| Crystal | Symmetry | System | Method | Remark | Result |
|---|---|---|---|---|---|
| the reaction Ir(cyclo[C(CH2)CHCHCHCH])* → Ir* + cyclo[C(CH2)CHCHCHCH]* on Ir(100) | - | - | optB88-vdW//rev-vdW-DF2 | the same calculation in rev-vdW-DF2 missed its lab check; an adsorbate's ring lies on the surface, and has nearly left its metal | forward activation barrier from the adsorbed reactant 1.45 eV |
| bare GaN(101̄0) surface | - | C atom (bonded to 3 H, and to Ga of the surface) of intact adsorbed AlMe3, surface coverage 1.01 nm⁻² | PBEsol ΔSCF on r²SCAN+rVV10 geometries | not checked against measurements; partly dissociated, with a bond stretched by over 18%; at best metastable, as a reacted form is lower | shift in C 1s binding energy from that of C bonded to 3 H and Al in gaseous trimethylaluminum (TMA) -0.23 eV |
| OH⁻-mediated Si–O bond scission in the SiO₂ model cluster SiF₃-OSi(OH)₃ in water | - | 4 added explicit waters, c(etchant) = 1 mol/L, along the associative path | LC-ωPBE-D3(BJ)/SMD//B3LYP-D4 | this method missed its lab check; the vibrations don't confirm a saddle | Gibbs free energy of the first transition state (Si-O bond formation) relative to the separated reactants at 25 °C -16.4 kJ mol⁻¹ |
| amorphous In-Zn mixed oxide with a molar In-to-Zn ratio of 1:1 | - | O atom (bonded to 3 In and 1 Zn; to 2 In and 2 Zn without the defect; 2.01 Å from the defect) at an O vacancy with one H 4.1 Å away (charge -1; as H on metal; the missing O was bonded to 2 In and 2 Zn; the metals nearest to the vacant site are Zn at 1.6 Å, In at 1.8 Å, In at 2.5 Å, In at 3.1 Å and Zn at 3.3 Å) | LAK on r²SCAN geometries | such values missed their lab check; a learned potential made the glass; metals trap two of the electrons, and in HSE06 such forms are almost never as stable as charge +1 | ¹⁷O quadrupole coupling constant (C_Q) -0.86 MHz |
| Ga1 In1 O4 Zn1 | P2/m, monoclinic | W-for-In substitution neighboring a Zn antisite on the Ga site, cation-ordered structure, In site coordinated by 6 O, average distance 2.19 Å, total magnetic moment 0 μB for q = +2 and 1 μB for q = +1 | HISS | - | mass-weighted displacement ΔQ between charge states +2 and +1 6.79 amu^½ Å; maximum atomic displacement between charge states +2 and +1 0.47 angstrom |
| O migration along a Σ3 [11̄0](112) symmetric tilt boundary of bcc-Ta | - | - | RPBE | the same calculation in r2SCAN missed its lab check | E(substitutional O) − E(most stable O state there) 1.99 eV; ΔE(O_i) relative to the most stable O state there 0.00 eV |
| polar Pca2₁ ZrO₂ containing Ga on 6.25% of cation sites together with compensating O-site vacancies on 1.56% of O sites | - | in-plane cell vectors of the polar phase's (001) plane scaled by +1% biaxial strain, own orientation of lowest energy, one special quasi-random Zr₃₀Ga₂O₆₃ cell | HSE06 on r²SCAN+rVV10 geometries | not checked against measurements | calculated energy band gap (counting any defect levels) 5.11 eV |
| amorphous Ga-Zn mixed oxide with a molar Ga-to-Zn ratio of 2:1 | - | O atom (of those within 4 Å) whose 1s level changes most at an O vacancy (charge 0) | r²SCAN with a full core hole | such values missed their lab check; a learned potential made the glass; some sites include a lasting rearrangement of the glass | E_centroid (O K-edge XAS, 528–548 eV, 1 eV broadening, calibrated to expt. ZnO peak, avg. of the 13 sites bonded to 3 Ga) 538.78 eV; centre of gravity of the oxygen K-edge absorption spectrum in the range 528–548 eV (broadened by 1 eV, calibrated to the experimental ZnO peak), mean for the 3 sites with 1 Ga and 3 Zn nearest neighbours 538.47 eV; site-averaged O K-edge onset shift ΔE_onset (32 sites, relative to the same atom in the defect-free cell) -0.33 eV; defect-induced shift of the O K-edge XAS onset for the same atom (lowest of 32 sites) -1.07 eV; ΔE_onset (O K-edge XAS, same atom with defect minus without, max over 32 sites) 0.56 eV; site-to-site variation in the shift of the oxygen K-edge onset (1σ, 32 sites) 0.42 eV |
| zinc-blende Al₀.₆₇Sc₀.₃₃N co-doped with 8.33% Si on the cation sublattice and 8.33% C on the anion sublattice | - | σ = 0, single SQS configuration, Al₂₈Sc₁₆Si₄C₄N₄₄ | r²SCAN+rVV10 | not checked against measurements | relative energy with respect to the wurtzite phase 104.6 meV per formula unit |
| monoclinic HfO₂ | P2₁/c, monoclinic | Lu-for-Hf substitution neighboring a Sc-for-Hf substitution, ground-state structure at each charge state q | r²SCAN | the pair may not be bound; its two charges lie on unlike sites or axes; not checked against measurements | charge-state transition level (0/2-) referenced to the VBM 0.12 eV; pressure coefficient of ε(0/-2) − EV -2 meV/GPa; pressure derivative of the (0/-2) level depth below the conduction-band minimum 7 meV/GPa |
| wurtzite AlN | - | Be-for-Al substitution neighboring a Sc-for-Al substitution, charge -1, atom: N with 1 Be at 1.78 Å, 2 Al at 1.84 Å and 1 Sc at 2.01 Å, 1.8 Å from the defect | PBEsol ΔSCF on r²SCAN geometries | such values missed their lab check | ΔEB(N 1s) relative to the perfect crystal -1.28 eV |
| polar orthorhombic (Pca21) ZrO₂ with Sc on 12.5% of the cation sites and W on 6.25% of the cation sites | - | zero external stress, one Zr₂₆Sc₄W₂O₆₄ SQS supercell, one domain, index 1 for the long axis and 3 for the polar axis, pointing along P relative to fluorite | PBEsol | not checked against measurements | elastic constant C44 78 GPa; elastic constant C55 73 GPa; elastic constant C66 108 GPa |
| (010)-oriented YF₃ surface | - | reaction Y* + 3 F* + 2 SiI4(g) → Y vacancy + YFI2(g) + 2 SiFI3(g) at a top Y atom (originally bonded to 8 F), surface area of 1.66 nm² per cell | RPBE//r²SCAN+rVV10 | r2SCAN+rVV10 missed its lab check on which materials etch | overall reaction energy per atom removed 2.80 eV |
| protonolysis reaction WBr₄I(g) + HI(g) → WBr₃I₂(g) + HBr(g) | - | - | ωB97M-V//ωB97X-D3(BJ) | this method missed its lab check on activation energies; strong spin-orbit coupling is left out | 298 K activation enthalpy for the doublet channel measured from the separated-reactant asymptote 24.4 kJ mol⁻¹ |
| amorphous Ga-Zn mixed oxide with a molar Ga-to-Zn ratio of 1:1 | - | Zn atom (with a share of the trapped electrons; neighbours O at 1.89 and 2.01 Å; nearest metal Ga at 2.32 Å; 2.31 Å from the defect) at interstitial H (charge -1; as a hydroxyl; nearest metals Zn at 2.3 Å, Zn at 2.4 Å, Ga at 2.6 Å, Zn at 2.9 Å and Ga at 2.9 Å) | HSE06 on r²SCAN geometries | such values missed their lab check; a learned potential made the glass; metals trap two of the electrons; includes a lasting rearrangement of the glass | ⁶⁷Zn C_Q 48.3 MHz; EFG tensor asymmetry 0.71 |
| HF₂⁻-mediated Si–N bond scission in the SiBN model cluster SiF₃-NHBH₂ in water | - | 3 added explicit waters, c(etchant) = 1 mol/L, along the associative path | PBE0-D3(BJ)/SMD//B3LYP-D4 | this method missed its lab check | relative Gibbs energy of the pre-reactive complex (25 °C, separated reactants as zero) 23.2 kJ mol⁻¹; relative Gibbs energy of intermediate 1 (adduct, 25 °C, separated reactants = 0) -15.9 kJ mol⁻¹; second-intermediate free energy referenced to the free reactants (adduct, 25 °C) 35.0 kJ mol⁻¹; relative Gibbs energy of the post-reaction complex (25 °C, separated reactants as zero) -81.7 kJ mol⁻¹ |
| Zn solute at the fcc Rh Σ5 (001) twist boundary | - | Rh-site substitution, solute areal density 2.77 nm⁻² | PBEsol + Landauer transport | the same calculation in r2SCAN missed its lab check on pure metals' clean boundaries; may not be converged | segregation-induced change in GB specific resistance 0.090 fΩ m²; AR 0.511 fΩ m²; R̄ 54.7 %; specific Landauer conductance (per unit area) 1.070 ×10¹⁵ S/m² |
| gallium on the silicon site near the interface of Si₃N₄ on polar-face GaN | - | a-Si₃N₄/GaN(0001) Ga-face, interface 1, 5.6 Å into the a-Si₃N₄, site bonded to 4 N | HISS | one site in one model; a metastable level in HSE06; includes a wider rearrangement of the stack; involves a charge at which the stack's own anions bond to each other; its depth differs with its charge; the same calculation in HSE06 missed its lab check | (+1/0) charge transition level above the VBM of GaN 1.97 eV |
| the gas-phase silylation SiBr4 + SiH2Cl2 → SiHCl2SiBr3 + HBr | - | - | ωB97M-V//ωB97X-D3(BJ) | not checked against measurements | enthalpic barrier at 298 K from infinitely separated reactants along the singlet reaction path 267.3 kJ mol⁻¹ |
| the gas-phase dissociative electron attachment e⁻ + ScEt2(OH) → ScEt(OH) + C2H5⁻ | - | - | CCSD(T)//ωB97X-D3(BJ) | not checked against measurements | thermodynamic threshold (T = 0 K) 3.16 eV |
| β-Si₃N₄(0001) (Cl: 6.0 nm⁻², NH: 6.0 nm⁻²) | - | etch step (*N)2(*NH)SiCl + H2O(g) → (*N)(*NH)SiCl(OH) + *NH (H2O breaking the Si-N back bond (to *N)), simulation cell of 1.50 nm² | HSE06-D3(BJ)//r²SCAN+rVV10 with a ωB97M-V cluster correction | not checked against measurements | initial-state adsorption energy Ead (negative for binding) -0.15 eV; ΔE_rxn from isolated reactants to product 0.57 eV |
| Si₂H₆* → SiH₃SiH₂* + H* on tetragonal WSi₂(112), Si-terminated, 9.6 CO nm⁻² precoverage | - | in-plane cell area 1.24 nm² | harmonic transition-state theory on optB88-vdW//rev-vdW-DF2 | the same calculation in rev-vdW-DF2 missed its lab check on clean surfaces' barriers; the surface itself rearranges; the layer rearranges into a lower form than its reference; an adsorbed state may be short-lived; the layer has a lower arrangement that the search missed; counts from the reactant's rearranged layer; the search may have missed a lower arrangement of the layer; may include a further rebuilding of the surface; the layer is metastable | base-10 logarithm of the forward reaction rate constant in s⁻¹ at 200 °C -7.7; base-10 logarithm of the forward reaction rate constant in s⁻¹ at 300 °C -4.2; base-10 logarithm of the forward reaction rate constant in s⁻¹ at 400 °C -1.8 |
| Ge migration along the hcp Ru (101̄1)[12̄10] symmetric tilt GB | - | - | r²SCAN | this method missed its lab check | activation enthalpy of diffusion in the [12̄10] direction, including any defect formation enthalpy 3.75 eV; activation enthalpy of diffusion in the [101̄2̄] direction, including any defect formation enthalpy 4.45 eV; activation energy in the easiest direction minus the bulk value -0.70 eV; lowest grain-boundary diffusion activation energy relative to bulk, including the segregation energy -1.41 eV |
| amorphous In-Ga mixed oxide with a molar In-to-Ga ratio of 2:1 | - | O atom (bonded to 4 In at 2.11 to 2.25 Å), sample 5, generated by quenching, no defect introduced | HSE06 on r²SCAN geometries | such values missed their lab check; a learned potential made the glass | ¹⁷O quadrupole coupling constant (C_Q) -2.46 MHz |
| amorphous In-Zn mixed oxide with a molar In-to-Zn ratio of 1:5 | - | O atom (bonded to 2 In and 1 Zn; to 2 In and 2 Zn without the defect; 2.91 Å from the defect) at an O vacancy holding two H (charge +2; as one H on metal and a hydroxyl; the missing O was bonded to 4 Zn; nearest metals Zn at 1.7 Å, Zn at 2.0 Å, Zn at 2.2 Å, Zn at 2.6 Å and In at 3.1 Å) | r²SCAN | such values missed their lab check; a learned potential made the glass; includes a lasting rearrangement of the glass | ¹⁷O quadrupole coupling constant (C_Q) 2.67 MHz; EFG tensor asymmetry 0.58 |
| N migration toward the interior of RhAl at its Al/Rh-terminated (110) facet | - | 1.3 × 10¹⁴ N atoms/cm², from the preferred adsorption site to the preferred site up to 2.15 Å below the surface | r²SCAN+rVV10 on rescaled rev-vdW-DF2 geometries | not checked against measurements | overall electronic energy barrier (w/o ZPVE) 2.06 eV |
| substitutional Au on the Si site with added H near the SiO₂/Si(001) interface | - | d_int = 3.6 Å (in Si, from interface #1) | HSE06 | one site in one model | net spin magnetic moment in charge state 0 0.00 Bohr magnetons |
| interstitial oxygen near the interface between amorphous HfO₂ and the underlying amorphous In₂O₃ | - | 1.1 Å into the amorphous In2O3 from interface 2, bonded to 2 In + 1 O at charge +2, bonded to 1 Hf + 3 In at charge -2, Fermi level at the VBM of amorphous In2O3, against O2 molecules | HISS | one site in one model; its depth differs with its charge; not checked against measurements | ΔEf, charge state +1 -0.54 eV |
| CF₂C(O)CHC(CF)O* → CC(O)CHC(CF₂)O* + F* on Al/Cu-terminated θ-CuAl₂(101) | - | - | rev-vdW-DF2 | this method missed its lab check | forward activation barrier from the adsorbed reactant 0.18 eV |
| α-Al₂O₃ | R3̄c, rhombohedral | C-for-O substitution neighboring a Ga-for-Al substitution, charge +3, spin 1/2, about C1 symmetry, nucleus: Al with 5 O at 1.76 to 2.08 Å and 1 C at 2.16 Å, 2.16 Å from the atom with the most spin | PBEsol on HSE06 geometries | - | quadrupole coupling constant CQ(²⁷Al) 5.51 MHz; spin density integrated over the atom's Voronoi cell 0.037 electrons |
| second transition state in the aqueous cleavage of the Si-N bond of Si(OSiH3)2(NH2)-NHSiH3 (a cluster model of silicon oxynitride) by water (helped by NH3) | - | 3 further explicit waters, etchant at 1 mol/L, associative path; at this point: H transfer | ωB97M-V/SMD//B3LYP-D4 | - | Wiberg index of the scissile Si–N bond to the leaving group 0.78; intrinsic atomic orbital partial charge on the central silicon atom 1.78 e; IAO charge on the leaving N -1.17 e |
| C1 Si1 | F4̄3m, cubic | W substituting for Si at the C core of a 90° Shockley partial, Burgers vector 1/6⟨112⟩, line along ⟨110⟩, glide plane (111), core structure: glide set, with the double-period reconstruction, one defect per 12.3 Å of line | r²SCAN | - | dNN(W) at the dislocation core, q = 0 1.83 angstrom; Löwdin Q(W), core site, charge state 0 1.16 e; distance from the dislocation core center to the most stable site, q = 0 0.6 angstrom; Voronoi excess volume, before segregation, of its most favourable core site at charge 0 5.1 % |